transition-state theory on rev-vdW-DF2//r2SCAN+rVV10 predicts that isopropoxodimethylaluminium adsorbed on a full inhibitor layer of butanethiol (bound by BuSH → C4H9S* + ½ H2; 5.7 per nm²) on pristine Ru(0001) (lateral cell area 1.57 nm², under 10 Pa of gas) (remark: not checked against measurements; with estimated vibrations) has a log₁₀ of the equilibrium fractional surface coverage of the undissociated molecule at 250 °C, reactions excluded of -10.7.
DFT (r2SCAN) gives an O atom (bonded to 1 In, 1 Ga and 1 Zn; 2.90 Å from the defect) at an O vacancy holding two H (charge +2; as one H on metal and a hydroxyl; the missing O was bonded to 3 In and 1 Ga; nearest metals Ga at 1.9 Å, In at 2.3 Å, In at 2.4 Å, In at 2.6 Å and In at 3.5 Å) in underdense amorphous InGaZnO4 of density 5.53 g/cm³ (remark: such values missed their lab check; a learned potential made the glass; includes a lasting rearrangement of the glass) a ¹⁷O quadrupolar coupling constant C_Q of 5.59 MHz and an asymmetry η_Q of the quadrupole coupling tensor of 0.37.
transition-state theory on optB88-vdW//r2SCAN+rVV10 gives tricarbonyl(trimethylenemethane)ruthenium adsorbed on a full inhibitor layer of butylphosphonic acid (bound by BuPO3H2 + OH* → PC4H10O3* + H2O; 0.7 per nm²) on methylated amorphous SiO2 with 2.8 × 10¹⁴ Si-CH3/cm² and 1.4 × 10¹⁴ OH/cm² (SiOCH model) (in-plane cell area 1.45 nm²) (remark: not checked against measurements; one patch of a glass that a learned potential made; the slab may have a lower form; with estimated vibrations) a k_B T² d ln k_des/dT for molecular desorption at 250 °C of 0.67 eV, a log10 of the molecular desorption rate constant in s⁻¹ at 150 °C of 9.6, a log10 of the molecular desorption rate constant in s⁻¹ at 250 °C of 11.1 and a log10 of the molecular desorption rate constant in s⁻¹ at 350 °C of 12.2.
DFT (LDA) predicts that rutile TiO2 ((101) film strained 25% of the way to the lattice of IrO2, space group P21/c, the ideal rutile cell's axes) (remark: the same calculation in PBEsol on the r2SCAN+rVV10 structure missed its lab check) has an ε_∞ along a of 7.49, an ε_∞ (E ∥ b) of 7.42 and an optical permittivity ε_∞ along c of 8.86.
r2SCAN+rVV10//rev-vdW-DF2 predicts that the reaction Mo(PF2)(PF3)* → Mo(PF3)* + PF2* on Mo(110) (remark: the same calculation in rev-vdW-DF2 missed its lab check) has a forward activation barrier from the adsorbed reactant of 0.34 eV.
r2SCAN with HSE06 band edges gives antimony replacing tantalum in ferroelectric LiTaO3 in No. 161 (chemical potentials referenced to the elemental phases) (remark: not checked against measurements) a formation energy ΔE_f with the Fermi level at the center of the bandgap of 5.56 eV and a ground-state defect charge for E_F − E_V = E_g/2 of 0.00 e.
harmonic transition-state theory on r2SCAN+rVV10//rev-vdW-DF2 predicts that the surface reaction TiCl4(ads) + SiH3(ads) → TiCl3(ads) + SiH3Cl(ads) on Si-terminated C54 TiSi2(111) (remark: the same calculation in rev-vdW-DF2 missed its lab check on barriers; further bonds break past the saddle) has a common logarithm of the rate constant of the forward reaction in s⁻¹ per site, at 200 °C and unit coverages of 8.0, a common logarithm of the rate constant of the forward reaction in s⁻¹ per site, at 300 °C and unit coverages of 8.7 and a common logarithm of the rate constant of the forward reaction in s⁻¹ per site, at 400 °C and unit coverages of 9.1.
ωB97X-D3(BJ) gives the gas-phase reaction Al(CH3CH(CH3)O)(CH3)2 + Si(OH)(CH3)(OSiH3)2 → Al(OSi(CH3)(OSiH3)2)(CH3CH(CH3)O)(CH3) + CH4 (second reactant: a molecular model of a silanol beside a methyl; surface modeled: a low-k organosilicate) a r_H–C (new bond in product 2) of 1.10 Å and a Mayer bond order (MBO) of the newly formed H–C bond in the second product of 1.00.